r²SCAN on HSE06 geometries run on diamond cubic elemental silicon, Cu on a lattice site, charge +1, spin 1, about C3v symmetry, nucleus: Cu with 4 Si at 2.35 to 2.42 Å, part of the defect and with the most spin (remark: transition-metal guests' couplings missed their lab check; the ground state is unsure; the orbital term is left out, and may be large) finished: anisotropic part (A∥ − A_iso)/2 of the ⁶³Cu hyperfine interaction = -28.7 MHz
PBEsol on HSE06 geometries run on alpha-quartz silicon(IV) oxide, C on the Si site complexed with Cu at an interstitial site, charge +2, spin 1/2, about C1 symmetry, nucleus: Cu with 3 O at 1.80 to 2.14 Å and 1 Si at 2.61 Å, part of the defect and with the most spin (remark: transition-metal guests' couplings missed their lab check; the orbital term is left out, and may be large) finished: anisotropic part (A∥ − A_iso)/2 of the ⁶³Cu hyperfine interaction = 196 MHz
DD-PBE0 on HSE06 geometries run on sinoite (disilicon dinitride oxide), Cu on the Si site, charge 0, spin 3/2, about C1 symmetry, nucleus: Cu with 1 O at 1.81 Å and 3 N at 1.87 to 1.89 Å, part of the defect and with the most spin (remark: transition-metal guests' couplings missed their lab check; the orbital term is left out, and may be large) finished: anisotropic part (A∥ − A_iso)/2 of the ⁶³Cu hyperfine interaction = 35.4 MHz
r²SCAN on HSE06 geometries run on beta-gallium sesquioxide (space group C2/m), Cu on the Ga site, charge 0, spin 1, on the Ga site with 6 O at a mean 2.00 Å, about Cs symmetry, nucleus: Cu with 6 O at 1.94 to 2.05 Å, part of the defect and with the most spin (remark: transition-metal guests' couplings missed their lab check; the orbital term is left out, and may be large) finished: anisotropic part (A∥ − A_iso)/2 of the ⁶³Cu hyperfine interaction = -12.1 MHz
r²SCAN on HSE06 geometries run on α-aluminum(III) oxide (space group R-3c), Cu at an interstitial site, charge +2, spin 1/2, about Ci symmetry, nucleus: Cu with 6 O at 1.93 to 2.06 Å and 2 Al at 2.25 Å, part of the defect and with the most spin (remark: transition-metal guests' couplings missed their lab check; the orbital term is left out, and may be large) finished: anisotropic part (A∥ − A_iso)/2 of the ⁶³Cu hyperfine interaction = -249 MHz
PBEsol on HSE06 geometries run on anatase titanium(IV) oxide (space group I4_1/amd), Cu on the Ti site, charge -1, spin 1, about D2d symmetry, nucleus: Cu with 6 O at 1.96 to 1.99 Å, part of the defect and with the most spin (remark: transition-metal guests' couplings missed their lab check; the orbital term is left out, and may be large) finished: anisotropic part (A∥ − A_iso)/2 of the ⁶³Cu hyperfine interaction = -0.90 MHz